When Al₂SrTe₄ [I422] (calculated at 300 K) is calculated with r2SCAN+rVV10, the phononic part of the thermal conductivity is 1.7 W/(m K), the lattice thermal conductivity κ_pure of isotopically pure material is 1.7 W/(m K), the κ_ph with boundary scattering for 100 nm grains is 1.3 W/(m K), the phonon thermal diffusivity D_ph is 1.4 mm²/s, the isochoric heat capacity per unit volume is 1.18 MJ/(m³ K) and the heat-capacity-weighted anharmonic phonon linewidth as a percentage of frequency is 1.4.
When CaB₂C₂ [I4/mcm] (calculated at 600 K) is calculated with r²SCAN, the lattice contribution to the thermal conductivity parallel to a is 26 W/(m K), the κ_L along b is 26 W/(m K) and the c-axis phonon thermal conductivity k_ph is 6.6 W/(m K).
When Au3SbS3 [R3c] (at 600 K) is calculated with r²SCAN, the phononic part of the thermal conductivity is 0.52 W/(m K), the lattice thermal conductivity κ_pure of isotopically pure material is 0.52 W/(m K), the κ_ph with boundary scattering for 100 nm grains is 0.45 W/(m K), the phonon thermal diffusivity D_ph is 0.29 mm²/s, the isochoric heat capacity per unit volume is 1.77 MJ/(m³ K) and the heat-capacity-weighted anharmonic phonon linewidth as a percentage of frequency is 3.8.
We ran r²SCAN on CrMg₂SrN₄ [Pmn2₁] (calculated at 600 K) and found that its lattice contribution to the thermal conductivity parallel to a is 4.5 W/(m K), its κ_L along b is 2.5 W/(m K) and its c-axis phonon thermal conductivity k_ph is 3.5 W/(m K).
We ran r²SCAN on MnCeAsO [P4/nmm] (calculated at 300 K) and found that its lattice contribution to the thermal conductivity parallel to a is 10 W/(m K), its κ_L along b is 10 W/(m K) and its c-axis phonon thermal conductivity k_ph is 3.8 W/(m K).
When AlGaCu₂O₄ [P3̄m1] (calculated at 600 K) is calculated with r²SCAN, the lattice contribution to the thermal conductivity parallel to a is 14 W/(m K), the κ_L along b is 14 W/(m K) and the c-axis phonon thermal conductivity k_ph is 21 W/(m K).
We ran r²SCAN on RhMgAgF₆ [P3̄1c] (calculated at 600 K) and found that its phononic part of the thermal conductivity is 1.2 W/(m K), its lattice thermal conductivity κ_pure of isotopically pure material is 1.2 W/(m K), its κ_ph with boundary scattering for 100 nm grains is 1.1 W/(m K), its phonon thermal diffusivity D_ph is 0.42 mm²/s, its isochoric heat capacity per unit volume is 2.85 MJ/(m³ K) and its heat-capacity-weighted anharmonic phonon linewidth as a percentage of frequency is 6.3.
We ran r2SCAN+U on CoMgF₄ [I4₁md] (calculated at 300 K) and found that its phononic part of the thermal conductivity is 10 W/(m K), its lattice thermal conductivity κ_pure of isotopically pure material is 10 W/(m K), its κ_ph with boundary scattering for 100 nm grains is 7.8 W/(m K), its phonon thermal diffusivity D_ph is 3.4 mm²/s, its isochoric heat capacity per unit volume is 3.05 MJ/(m³ K) and its heat-capacity-weighted anharmonic phonon linewidth as a percentage of frequency is 1.7.
We ran r²SCAN on Hf₄Ca₄O₁₁ [Pm] (calculated at 300 K) and found that its phononic part of the thermal conductivity is 3.4 W/(m K), its lattice thermal conductivity κ_pure of isotopically pure material is 3.4 W/(m K), its κ_ph with boundary scattering for 100 nm grains is 2.5 W/(m K), its phonon thermal diffusivity D_ph is 1.4 mm²/s, its isochoric heat capacity per unit volume is 2.52 MJ/(m³ K) and its heat-capacity-weighted anharmonic phonon linewidth as a percentage of frequency is 2.9.
When ScBiS₃ [P2₁/m] (calculated at 300 K) is calculated with r2SCAN+rVV10, the lattice contribution to the thermal conductivity parallel to a is 2.2 W/(m K), the κ_L along b is 4.7 W/(m K) and the c-axis phonon thermal conductivity k_ph is 1.8 W/(m K).
When Ca₄O₃F₂ [C2/m] (calculated at 600 K) is calculated with r²SCAN, the phononic part of the thermal conductivity is 3.8 W/(m K), the lattice thermal conductivity κ_pure of isotopically pure material is 3.8 W/(m K), the κ_ph with boundary scattering for 100 nm grains is 3.2 W/(m K), the phonon thermal diffusivity D_ph is 1.4 mm²/s, the isochoric heat capacity per unit volume is 2.60 MJ/(m³ K) and the heat-capacity-weighted anharmonic phonon linewidth as a percentage of frequency is 4.5.
When SrLi₂SiO₄ [P3₁21] (calculated at 600 K) is calculated with r²SCAN, the lattice contribution to the thermal conductivity parallel to a is 2.2 W/(m K), the κ_L along b is 2.2 W/(m K) and the c-axis phonon thermal conductivity k_ph is 2.2 W/(m K).
We ran r2SCAN+rVV10 on TaFe₂Te₃ [P2₁/m] (calculated at 300 K) (remark: metallic, and in good metals electrons carry most of the heat; the lattice part leaves out scattering by electrons, so may be too high) and found that its phononic part of the thermal conductivity is 2.8 W/(m K), its lattice thermal conductivity κ_pure of isotopically pure material is 2.8 W/(m K), its κ_ph with boundary scattering for 100 nm grains is 1.8 W/(m K), its phonon thermal diffusivity D_ph is 1.7 mm²/s, its isochoric heat capacity per unit volume is 1.66 MJ/(m³ K) and its heat-capacity-weighted anharmonic phonon linewidth as a percentage of frequency is 1.9.
When InPt₂Zr₂Sb [I4̄2d] (calculated at 300 K) is calculated with r²SCAN, the lattice contribution to the thermal conductivity parallel to a is 13 W/(m K), the κ_L along b is 13 W/(m K) and the c-axis phonon thermal conductivity k_ph is 12 W/(m K).
When 8H-MnBaO₃ [P6₃/mmc] (calculated at 300 K) is calculated with r2SCAN+U, the lattice contribution to the thermal conductivity parallel to a is 3.7 W/(m K), the κ_L along b is 3.7 W/(m K) and the c-axis phonon thermal conductivity k_ph is 4.8 W/(m K).
We ran r2SCAN+rVV10 on VCuRb₂S₄ [Fddd] (calculated at 600 K) and found that its phononic part of the thermal conductivity is 0.65 W/(m K), its lattice thermal conductivity κ_pure of isotopically pure material is 0.65 W/(m K), its κ_ph with boundary scattering for 100 nm grains is 0.61 W/(m K), its phonon thermal diffusivity D_ph is 0.42 mm²/s, its isochoric heat capacity per unit volume is 1.56 MJ/(m³ K) and its heat-capacity-weighted anharmonic phonon linewidth as a percentage of frequency is 7.1.